Calculated properties

Compound, System, Theory, Remark, Ti 2p3/2 binding energy shift relative to the substrate peak [eV]
bare TiN(100), "surface Ti atom (bonded to H and 5 N, and to Si of the adsorbate; 0.1 Å below the adsorbate-free surface's top heavy atom) beside the adsorbed product of the step SiH4 → SiH3* + H*, coverage 0.86 per nm²", PBEsol ΔSCF on r2SCAN+rVV10 geometries, "its lab check passed, but had no case like this; the program warned about the relaxation's electronic state; the product may have lower forms", 0.11
"bare, unpassivated (001) surface of the C54 polymorph of TiSi2", "surface Ti atom (bonded to 8 Si, and to Br and Ti of the adsorbate; level with the adsorbate-free surface's top heavy atom; one of 2 alike) beside intact adsorbed TiBr4, adsorption density 0.64 nm⁻²", PBEsol ΔSCF on r2SCAN+rVV10 geometries, "its lab check passed, but had no case like this; the thin slab distorts; the surface is metastable, as it has a lower form; partly dissociated, with a bond stretched by over 18%", 0.55
hydroxylated anatase TiO2(001) surface (4.7 terminal OH/nm²), "surface Ti atom (bonded to 6 O; 1.5 Å below the adsorbate-free surface's top heavy atom) beside intact adsorbed ClF3, adsorption density 0.78 nm⁻²", PBEsol ΔSCF on r2SCAN+rVV10 geometries, "its lab check passed, but had no case like this; the real surface's full reconstruction is left out; partly dissociated, with a bond stretched by over 18%; less sure for a transition metal in a compound", -0.02